Computed values

[DFT (PBEsol)] PdAg3 [#194]: N(E) within ~0.2 eV of E_F = 0.293 states/eV per atom